DFT results

monoclinic BiSb3S3Te3 (Cm, monoclinic), 2D slab, 1 layer; rev-vdW-DF2; computed minimum direct energy gap: 0.992 eV